| crystal | space group | method | result |
|---|---|---|---|
| LaWN3 (lanthanum tungsten nitride) | Pmc2_1 | PBEsol | volume per atom 12.7 A^3/atom |
| In2Ga4P3Sb3 | P3m1 | HSE06 | calculated direct gap E_g,dir 0.267 eV |
| NaAgHgSiSeTe3 | P1 | r²SCAN | enthalpy of formation -0.36 eV per atom |
| NbRuAl | Cmcm | MACE-MPA-0 (machine-learned potential) | bulk modulus B 171 GPa |